DFT results

tetragonal Mn-Pd-Cu compound Mn2Pd5Cu (space group I4/mmm, No. 139) was studied in MACE-MPA-0 (machine-learned potential), where its Voigt–Reuss–Hill shear modulus equals 58.68 GPa, its Hill Young's modulus E_H equals 154.6 GPa, its elastic constant C11 equals 225.2 GPa, its elastic constant C12 equals 71.91 GPa, its elastic constant C13 equals 124.0 GPa and its elastic constant C33 equals 177.3 GPa.

Within r2SCAN, Ca2ZnO3 (space group Immm) is found to have a Voigt–Reuss–Hill shear modulus of 38.61 GPa, a Hill Young's modulus E_H of 105.6 GPa, a polycrystalline Poisson's ratio ν (Hill average) of 0.367, a polycrystalline longitudinal sound velocity of 6.508 km/s and a transverse sound velocity v_t of the polycrystalline aggregate of 2.985 km/s.

Within PET-OMat-S (machine-learned potential), NaGeP (space group R3m) is found to have a Voigt–Reuss–Hill shear modulus of 24.65 GPa, a Hill Young's modulus E_H of 60.75 GPa, an elastic constant C11 of 96.21 GPa, an elastic constant C12 of 17.60 GPa, an elastic constant C13 of 15.78 GPa and an elastic constant C33 of 58.85 GPa.

Within PET-OMat-S (machine-learned potential), orthorhombic Ti2MnPt2CoAl2 (space group C222, No. 21) (C222 order) is found to have a Voigt–Reuss–Hill shear modulus of 72.00 GPa, a Hill Young's modulus E_H of 190.2 GPa, a largest normal-mode wavenumber at the simulation cell's Brillouin-zone center of 377.4 cm⁻¹, a configurational energy (P-4m2 ordering taken as zero) of 2.805 meV/atom, a polycrystalline Poisson's ratio ν (Hill average) of 0.321 and a polycrystalline longitudinal sound velocity of 5.298 km/s.